Simulation summary

Q: What does r2SCAN meta-GGA give for an oxygen vacancy close to the interface between nitrided SiO2 and Si(001) (0.9 Å into the Si from interface 1, at a site bonded to 2 Si, Fermi level at the VBM of Si, against O2 molecules) (remark: one site in one model; not checked against measurements)?
A: The formation energy (charge 0) is 4.67 eV, the formation energy (charge -1) is 7.29 eV and the formation energy (charge -2) is 8.51 eV.